{"compound": "tetragonal Y₄Mg₃Ru", "space_group": "P4/mmm", "system": "99Ru Mössbauer spectroscopy", "method": "r2SCAN", "isomeric shift of ruthenium referred to Ru metal [mm/s]": -0.11, "quadrupole coupling eQV_zz at the Ru site [mm/s]": 0.05, "V_zz(Ru) [×10²¹ V/m²]": 0.70, "EFG asymmetry (Ru)": 0.00}